DFT results

According to r²SCAN on r²SCAN+rVV10 geometries, intact adsorbed Ge(NMe2)4 on Cu(111) (clean surface) (adsorption density 1.14 nm⁻²) has a work function after adsorption of 2.95 eV.